Simulation summary

* gaseous Mg(CF3)2, name: bis(trifluoromethyl)magnesium: ωB97M-V without VV10//ωB97X-D3(BJ) dipole moment 0.07 D
* H_i near the a-Al<sub>2</sub>O<sub>3</sub>/a-InGaZn<sub>4</sub>O<sub>7</sub> interface, 1.2 Å into the amorphous InGaZn4O7 from interface 1, bonded to 1 O at charge +1, bonded to 1 In at charge -1: r2SCAN (remark: one site in one model; shallow levels aren't counted; its depth differs with its charge) stable charge across the gap of amorphous InGaZn4O7 1 e
* gas-phase dissociative ionization e⁻ + HfCl4(OMe2) → HfCl3(OMe2)⁺ + Cl + 2 e⁻: r2SCAN-D4//ωB97X-D3(BJ) (remark: not checked against measurements) thermochemical threshold energy at 0 K 10.68 eV
* an adlayer of NH on N-terminated ε-TaN(10-11), 1.12 nm² cell: optB88-vdW//rev-vdW-DF2 (remark: not checked against measurements) mean formation energy per adsorbate (0.9 per nm², against NH3(g) and H2(g)) -1.73 eV, mean formation energy per adsorbate (3.6 per nm², against NH3(g) and H2(g)) -1.67 eV, mean formation energy per adsorbate (4.5 per nm², against NH3(g) and H2(g)) -1.40 eV, mean formation energy per adsorbate (7.1 per nm², against NH3(g) and H2(g)) -0.90 eV, mean formation energy per adsorbate (8.0 per nm², against NH3(g) and H2(g)) -0.65 eV
* gas-phase dissociation SiH(NHMe) → Si(NHMe) + H: r2SCAN-D4//ωB97X-D3(BJ) (remark: not checked against measurements) bond dissociation energy at 0 K 3.07 eV
* oxygen interstitial defect in amorphous In-Ga-Zn oxide of metal composition In:Ga:Zn = 2:1:3, at a site where it rests at charge 0 as a peroxide ion, with O bonded to In at 2.15 Å, In at 2.27 Å, and O bonded to Zn at 1.93 Å, Zn at 2.07 Å, Fermi level at the conduction band minimum, against ½O2: HSE06 (relaxed in HSE06) (remark: a learned potential made the glass; not checked against measurements, and a related check on crystals missed; one site in one model) formation energy (charge 0) 0.63 eV, formation energy (charge -1) 0.44 eV, formation energy (charge -2) -0.50 eV
* ordered In<sub>0.75</sub>Al<sub>0.25</sub>As (P-43m), tantalum interstitial, an ordered alloy, in the growth that favours it most, with chemical potentials relative to the elements of -0.6 eV for Ta: r2SCAN+rVV10 with HSE06 band edges (remark: a lower state may be missing; an unsure finite-size correction; not checked against measurements) formation energy with Fermi level at valence band top (charge +5) 2.15 eV, formation energy with Fermi level at valence band top (charge +4) 2.23 eV
* gaseous VO2Br, name: bromodioxovanadium: binary-encounter-Bethe (BEB) theory on Hartree-Fock orbitals with an ωB97M-V threshold (remark: not checked against measurements; Hartree-Fock's electronic state may differ from DFT's) peak total electron-impact ionization cross section 9.00 Å², electron energy at the peak of the ionization cross section 82 eV